formula & space group & system & functional & calculated E_gap [eV] \\
\hline
Zr2ZnC & Cmcm & (001)-oriented surface, 9.1-Å-thick slab & DFT-PBEsol & 0.0 \\